reaction MoCpN* → Mo(Cp)* + N* on Mo/N-terminated β-Mo2N(001) by harmonic transition-state theory on optB88-vdW//rev-vdW-DF2 (remark: the same calculation in rev-vdW-DF2 missed its lab check on barriers) -> log10 of the forward rate constant in s⁻¹ (200 °C) 7.6, log10 of the forward rate constant in s⁻¹ (300 °C) 8.6, log10 of the forward rate constant in s⁻¹ (400 °C) 9.3, log10 of the backward rate constant in s⁻¹ (300 °C, per site at unit coverages) 8.5
reaction Ru(C6H6)(chd)* → Ru(cyclo[CH2CHCHCHCHCH])(C6H6)* + H* on Ru(0001) precovered with 7.5 NH per nm², 1.59 nm² cell, chd: 1,3-cyclohexadiene by harmonic transition-state theory on optB88-vdW//rev-vdW-DF2 (remark: the same calculation in rev-vdW-DF2 missed its lab check on clean surfaces' barriers; may be too fast, as any rise to the separated fragments isn't counted) -> log10 of the forward rate constant in s⁻¹ (200 °C) 3.4, log10 of the forward rate constant in s⁻¹ (300 °C) 5.0, log10 of the forward rate constant in s⁻¹ (400 °C) 6.1
CHC(a) → C2(a) + H(a) on the Ir(111) facet by harmonic transition-state theory on r2SCAN+rVV10//rev-vdW-DF2 (remark: the same calculation in rev-vdW-DF2 missed its lab check on barriers) -> log10 of the forward rate constant in s⁻¹ (200 °C) -0.7, log10 of the forward rate constant in s⁻¹ (300 °C) 1.8, log10 of the forward rate constant in s⁻¹ (400 °C) 3.5, log10 of the backward rate constant in s⁻¹ (300 °C, per site at unit coverages) 6.3
reaction SiClN(C(CH3)(NCH3))(CH3)* → Me-amd* + SiCl* on Sc/Si-terminated ScSi(010) (axes c < a < b), Me-amd: N,N'-dimethylacetamidinate by harmonic transition-state theory on r2SCAN+rVV10//rev-vdW-DF2 (remark: the same calculation in rev-vdW-DF2 missed its lab check on barriers; the program warned about an electronic state; the barrier may be far too high, as the path may not begin at the reactant's lowest pose; no saddle was found on the path; further bonds break past the saddle) -> log10 of the forward rate constant in s⁻¹ (200 °C) 5.9, log10 of the forward rate constant in s⁻¹ (300 °C) 7.3, log10 of the forward rate constant in s⁻¹ (400 °C) 8.3